Computed values

* Mo monomer on Cu(100) with a quarter of the first-layer atoms replaced by Ge: GGA-PBEsol (remark: the same calculation in r2SCAN+rVV10 missed its lab check on metal adatoms; the adatom is metastable, as it's lower once it enters or rearranges the surface; the added element's arrangement is assumed) E_ad, free-atom reference (negative for exothermic adsorption) -3.066 eV
* single Cu adatom on 1 ML pseudomorphic Cu/Co(0001): r²SCAN+rVV10 (remark: this method missed its lab check on metal adatoms; the added element's arrangement is assumed) E_ad, free-atom reference (negative for exothermic adsorption) -3.296 eV
* adsorbed Co monomer on fully H-capped Si(111) (one H per topmost Si): r²SCAN+rVV10 (remark: this method missed its lab check on metal adatoms; the adatom is metastable, as it's lower once it enters or rearranges the surface; it lies within the top layers, so is no ordinary adatom) E_ad, free-atom reference (negative for exothermic adsorption) -3.112 eV
* individual Ru adatom on the (0001) face of ruthenium: GGA-PBEsol (remark: the same calculation in r2SCAN+rVV10 missed its lab check on metal adatoms; functionals disagree on its spin) E_ad, free-atom reference (negative for exothermic adsorption) -6.246 eV
* Mo monomer on W(110) with a quarter of the first-layer atoms replaced by Ga: GGA-PBEsol (remark: the same calculation in r2SCAN+rVV10 missed its lab check on metal adatoms; the added element's arrangement is assumed) E_ad, free-atom reference (negative for exothermic adsorption) -5.789 eV
* Ru monomer on Mo(110) with a quarter of the first-layer atoms replaced by Pt: RPBE (remark: the same calculation in r2SCAN+rVV10 missed its lab check on metal adatoms; the added element's arrangement is assumed) E_ad, free-atom reference (negative for exothermic adsorption) -5.623 eV
* Ru monomer on Ta(110) with a quarter of the first-layer atoms replaced by Cu: GGA-PBEsol (remark: the same calculation in r2SCAN+rVV10 missed its lab check on metal adatoms; the added element's arrangement is assumed) E_ad, free-atom reference (negative for exothermic adsorption) -7.396 eV
* lone Hf ad-atom directly on TiN(100), with no layer in between: rev-vdW-DF2 (remark: the same calculation in r2SCAN+rVV10 missed its lab check on metal adatoms; the program warned about an electronic state) E_ad, free-atom reference (negative for exothermic adsorption) -3.829 eV